DFT results

Formula, System, Method, Remark, Smallest-magnitude principal value of the ⁴³Ca hyperfine tensor [MHz], ⁴³Ca hyperfine tensor eigenvalue of intermediate absolute value [MHz], Ca-43 hyperfine principal value with the largest modulus [MHz]
monoclinic gallia, "Ga–Ca defect pair (Gaᵢ–Ca_Ga), charge +1, spin 1/2, on the Ga site with 6 O at a mean 2.00 Å, about C1 symmetry, nucleus: Ca with 6 O at 2.16 to 2.30 Å, part of the defect, 5.9 Å from the atom with the most spin", HSE06, this charge is never the stable one; the isotropic part lacks core polarization, 0.00, 0.01, -0.13